AgNiO2(001) slab in C2/c, #15, film 5.0 angstroms in thickness
functional: DFT (r2SCAN)
largest spin moment on one atom: 0.881 μB

Na2CdMnCl6 in R3
functional: DFT-PBEsol
largest spin moment on one atom: 4.399 μB

Ag3CuF8 in R-3m, #166
functional: DFT (r2SCAN)
largest spin moment on one atom: 1.085 μB

CrAlSe3 in Cmc2_1, #36, free-standing 2D crystal, layer number N = 1
functional: r2SCAN+rVV10
largest spin moment on one atom: 3.049 μB

CeCuOS(100) slab in P4/nmm, #129, film 3.8 angstroms in thickness
functional: vdW-DF2
largest spin moment on one atom: 0.894 μB

Mg3HfTiMnN6 in C2, #5
functional: PBEsol+SOC
largest spin moment on one atom: 2.695 μB
largest orbital moment on one atom, in size: 0.014 μB

Rh2Pd13(001) slab in P-1, #2, film 7.6 angstroms in thickness
functional: DFT (r2SCAN)
remark: doubtful
largest spin moment on one atom: 1.538 μB

Sr2ZrMnO6 in Fm-3m, #225
functional: r2SCAN-L
remark: not the ground state
largest spin moment on one atom: 2.650 μB